First-principles data

Calculations on an unsupported 6-cation-layer (001) slab cleaved from ferroelectric o-HfO2 (Pca21) (polar axis c, 1×2 cell, with 2 × (OH⁻ added on the positive face and H⁺ added on the negative face), doped with 1 Ta for Hf and 1 N for O per 52 Å² cell, dopants in the outermost cation layer at the polarization's positive face) with LDA on r2SCAN+rVV10 geometries (remark: the same calculation in r2SCAN+rVV10 missed its lab check; includes a lasting rearrangement of the host) yield a segregation energy from the film's middle (negative if favorable) of -1.1 eV per Ta.